Computed values

Compound  Symmetry  Functional  Result
Y$_{2}$NBi  #129  MACE-MPA-0 (machine-learned potential)  elastic constant C44 22.03 GPa; Poisson's ratio (Hill average) 0.317
beryllium mercury zinc sulfide Be$_{2}$HgZnS$_{4}$  #156  PET-OMat-S+D3(BJ) (machine-learned potential)  elastic constant C44 24.88 GPa; Poisson's ratio (Hill average) 0.313; longitudinal speed of sound in a polycrystal 5.027 km/s; transverse speed of sound in a polycrystal 2.622 km/s; elastic Debye temperature 333.8 K
Ga$_{3}$NPSb  #156  DFT (PBEsol)  elastic constant C44 30.65 GPa; Drude plasma energy (mean over directions) 2.691 eV; Drude plasma energy (in the basal plane) 3.149 eV; Drude plasma energy (along c) 1.375 eV; resistivity times mean free path, ρλ (mean over directions) 48.81 10⁻¹⁶ Ω m²; resistivity times mean free path, ρλ (in the basal plane) 37.59 10⁻¹⁶ Ω m²
Al5P3Sb2  R3m  PET-OMAD-S (machine-learned potential)  elastic constant C44 30.31 GPa; Poisson's ratio (Hill average) 0.293; Vickers hardness (empirical estimate) 4.846 GPa; longitudinal speed of sound in a polycrystal 5.751 km/s; transverse speed of sound in a polycrystal 3.110 km/s; elastic Debye temperature 360.3 K
ZrAgZn2  Fm-3m  optB88-vdW  elastic constant C44 63.86 GPa; Poisson's ratio (Hill average) 0.333; longitudinal speed of sound in a polycrystal 4.477 km/s; transverse speed of sound in a polycrystal 2.241 km/s; elastic Debye temperature 293.1 K
barium copper arsenide BaCuAs  #194  PET-OMAD-S (machine-learned potential)  elastic constant C44 31.07 GPa; Poisson's ratio (Hill average) 0.242; longitudinal speed of sound in a polycrystal 3.979 km/s; transverse speed of sound in a polycrystal 2.323 km/s; elastic Debye temperature 264.5 K
strontium calcium antimonide SrCa$_{2}$Sb$_{2}$  #164  SevenNet-l3i5 (machine-learned potential)  elastic constant C44 17.79 GPa; Poisson's ratio (Hill average) 0.345; longitudinal speed of sound in a polycrystal 3.591 km/s; transverse speed of sound in a polycrystal 1.746 km/s; elastic Debye temperature 176.0 K
In$_{2}$Al$_{3}$As$_{2}$Sb$_{3}$  #160  SevenNet-0 (machine-learned potential)  elastic constant C44 15.00 GPa; Poisson's ratio (Hill average) 0.343; Vickers hardness (empirical estimate) 2.505 GPa; longitudinal speed of sound in a polycrystal 3.890 km/s; transverse speed of sound in a polycrystal 1.901 km/s; elastic Debye temperature 204.9 K
Ti$_{2}$W$_{3}$CN$_{4}$  #156  PET-OMat-S (machine-learned potential)  elastic constant C44 166.4 GPa; Poisson's ratio (Hill average) 0.237; longitudinal speed of sound in a polycrystal 7.097 km/s; transverse speed of sound in a polycrystal 4.169 km/s; elastic Debye temperature 634.3 K
Y$_{3}$PS$_{2}$  #164  PET-OMat-S (machine-learned potential)  elastic constant C44 70.57 GPa; Poisson's ratio (Hill average) 0.270; longitudinal speed of sound in a polycrystal 5.724 km/s; transverse speed of sound in a polycrystal 3.214 km/s; elastic Debye temperature 381.8 K
SrZn2Al2  P4/mmm  MACE-MPA-0 (machine-learned potential)  elastic constant C44 44.18 GPa; Poisson's ratio (Hill average) 0.231; longitudinal speed of sound in a polycrystal 4.803 km/s; transverse speed of sound in a polycrystal 2.842 km/s; elastic Debye temperature 340.2 K
intermetallic FeCo$_{2}$Pt  #123  SevenNet-l3i5 (machine-learned potential)  elastic constant C44 128.0 GPa; Poisson's ratio (Hill average) 0.325; longitudinal speed of sound in a polycrystal 5.671 km/s; transverse speed of sound in a polycrystal 2.889 km/s; elastic Debye temperature 418.2 K
intermetallic Ta$_{2}$WRh  #225  HSE06 hybrid DFT  elastic constant C44 104.9 GPa; Poisson's ratio (Hill average) 0.316; longitudinal speed of sound in a polycrystal 4.958 km/s; transverse speed of sound in a polycrystal 2.570 km/s; elastic Debye temperature 338.1 K
Y6TeS12  R-3  DFT (PBEsol)  elastic constant C44 28.91 GPa; Poisson's ratio (Hill average) 0.338; longitudinal speed of sound in a polycrystal 5.012 km/s; transverse speed of sound in a polycrystal 2.477 km/s; elastic Debye temperature 290.6 K
intermetallic ScPdIn$_{2}$  #123  PET-MAD-S 1.6 (machine-learned potential)  elastic constant C44 48.90 GPa; Poisson's ratio (Hill average) 0.315; longitudinal speed of sound in a polycrystal 3.994 km/s; transverse speed of sound in a polycrystal 2.075 km/s; elastic Debye temperature 255.6 K
MgSc$_{2}$CSn  #123  SevenNet-0 (machine-learned potential)  elastic constant C44 35.68 GPa; Poisson's ratio (Hill average) 0.306; longitudinal speed of sound in a polycrystal 5.854 km/s; transverse speed of sound in a polycrystal 3.094 km/s; elastic Debye temperature 391.5 K